## Ta2BaK2O7 (I4/mmm)
PBEsol results
mean atomic volume: 15 Å^3/atom